First-principles data

formula & space group & method & result & measured \\
\hline
NaBrO3 & P213 & HSE06 & calculated band-gap energy 6.3 eV & optical gap = 4.85 eV (single crystal, fundamental absorption, indirect transitions, optical absorption) \\
InBa$_2$ & No. 62 & r2SCAN & ρ$_{calc}$ 4.83 g/cc; energy above the convex hull of competing phases 10 meV/atom; cohesive energy 2.59 eV atom⁻¹; total DOS at the Fermi energy 1.28 per eV per atom & - \\
GaInS$_2$ & No. 8 & r2SCAN+rVV10 & lowest Γ-point optical vibrational wavenumber 35 cm-1; highest Γ-point phonon frequency including LO–TO splitting 339 cm-1 & - \\
K2RhInH6 & Fm-3m & r2SCAN, averaged at 300 K & average hole effective mass 0.08 m_e & - \\